Computed values

Task: estimate the r2SCAN+rVV10 result for K2CdUS4 in P2/m.
Answer: effective mass of electrons 4.80 m0

Task: estimate the r2SCAN+rVV10 result for ordered Hg0.25Cd0.75Te in P-4m2, tetragonal.
Answer: effective mass of electrons 0.07 m0

Q: What does r2SCAN+U give for Sr3Co2NbO9 in C2, monoclinic?
A: The effective mass of electrons is 1.00 m0.

Task: estimate the r2SCAN+rVV10 result for SrGa2NpBr8 in P2/m, monoclinic.
Answer: effective mass of electrons 22.00 m0

Task: estimate the r2SCAN+rVV10 result for Rb3P2Cl9 in P-3m1, trigonal.
Answer: effective mass of electrons 0.54 m0

Task: estimate the r²SCAN result for GdSbO4 in P2_1/c, monoclinic.
Answer: effective mass of electrons 0.55 m0

Q: What does r²SCAN give for TlMn(SeO4)2 in C2/m, monoclinic?
A: The effective mass of electrons is 2.60 m0.

Q: What does r2SCAN+U give for Sr5Cr3O12F in P6_3, hexagonal?
A: The effective mass of electrons is 13.00 m0.

Q: What does r2SCAN+rVV10 give for Mg4MnTe4S in I-4, tetragonal?
A: The effective mass of electrons is 1.30 m0.

Q: What does r2SCAN+rVV10 give for ScPSe3S in P-1, triclinic?
A: The effective mass of electrons is 0.92 m0.

Task: estimate the r²SCAN result for SrTaO2N in Pmn2_1, orthorhombic.
Answer: effective mass of electrons 0.56 m0

Q: What does r2SCAN+U give for CdNiPuO6 in C2/c, monoclinic?
A: The effective mass of electrons is 9.50 m0.